Computed values

Formula; Symmetry; Functional; Energy relative to the C2/m order with 25% unlike pairs [meV/atom]
monoclinic HfTiO4; Cm; PBE; -8.577